First-principles data

Calculations on YbIn(110)/Cs2PtC2(10-10) with r2SCAN+rVV10 yield a shortest distance across the interface of 2.67 angstrom and an interface dipole potential step ΔV of 2.68 eV.

Calculations on Ti3B4(001)/bismuth silicon oxide (100) with r2SCAN+rVV10 yield a shortest distance across the interface of 1.89 angstrom and an interface dipole potential step ΔV of 0.37 eV.

With r2SCAN+rVV10, we obtain for MgAu(111)/CaAgP(10-10) a shortest distance across the interface of 2.51 angstrom and an interface dipole potential step ΔV of 0.54 eV.

Calculations on Mn2Au(103)/zinc tin antimonide (100) with r2SCAN+rVV10 yield a shortest distance across the interface of 2.55 angstrom and an interface dipole potential step ΔV of 0.07 eV.